{"compound": "gaseous Pt(CO)2(PH3)", "system": "name: dicarbonyl(phosphine)platinum", "method": "PBE0-D3(BJ)//ωB97X-D3(BJ)", "remark": "not checked against measurements", "vertical ionization potential [eV]": 8.45, "IP_ad [eV]": 7.70, "vertical electron affinity [eV]": 0.63, "adiabatic electron affinity (AEA) [eV]": 0.86, "VDE of the anion [eV]": 0.93}
{"compound": "amorphous Al2O3 with 7.2 OH per nm²", "system": "butyltrihydroxysilane adsorbed, 1.11 nm² cell", "method": "r2SCAN+rVV10", "remark": "one patch of a glass that a learned potential made; the slab has a lower form", "nearest-neighbor distance from the molecule's O to surface Al [Å]": 1.97, "nearest-neighbor distance from the molecule's H to surface O [Å]": 1.73, "nearest-neighbor distance from the molecule's O to surface H [Å]": 1.74, "largest Si-O bond stretch on adsorption [%]": 5, "Q_Bader(adsorbate) [e]": -0.04}